Simulation summary

With PBEsol on HSE06 geometries, we obtain for the Fe_Ga-Ca_Ga complex in wurtzite GaN (No. 186) (charge 0, spin 2, about Cs symmetry, nucleus: Fe with 4 N at 1.82 to 1.95 Å, part of the defect and with the most spin) (remark: transition-metal guests' couplings missed their lab check; the orbital term is left out, and may be large) an isotropic hyperfine constant a of iron-57 of -10.8 MHz and an anisotropic ⁵⁷Fe hyperfine coupling constant b (A∥ = a + 2b) of -1.87 MHz. Calculations on Fe_In in ZB InP (charge -1, spin 2, about D2d symmetry, nucleus: Fe with 4 P at 2.43 Å, part of the defect and with the most spin) with DD-PBE0 on HSE06 geometries (remark: transition-metal guests' couplings missed their lab check; the orbital term is left out, and may be large) yield an isotropic hyperfine constant a of iron-57 of -8.98 MHz and an anisotropic ⁵⁷Fe hyperfine coupling constant b (A∥ = a + 2b) of 5.01 MHz. Calculations on the Hᵢ-Fe_Ga complex in monoclinic Ga₂O₃ (charge 0, spin 2, on the Ga site with 6 O at a mean 2.00 Å, about C1 symmetry, nucleus: Fe with 6 O at 1.99 to 2.30 Å, part of the defect and with the most spin) with r²SCAN on HSE06 geometries (remark: transition-metal guests' couplings missed their lab check; the orbital term is left out, and may be large) yield an isotropic hyperfine constant a of iron-57 of -16.5 MHz and an anisotropic ⁵⁷Fe hyperfine coupling constant b (A∥ = a + 2b) of 5.41 MHz.